compound & case & method & remark & reaction energy from separated reactants to separated products [eV] \\
\hline
a Ga dangling bond (backed by two As and one O) near the interface of Al2O3 on cation-terminated In0.5Ga0.5As(001) & 0.5 Å into the In0.5Ga0.5As from interface 1, the upper cation-terminated (001) face of In0.5Ga0.5As against Al2O3, total charge 0, reaction: Ga• + H2 → Ga-H + H & LC-ωPBE & one path at one site in one model; not checked against measurements & 1.20 \\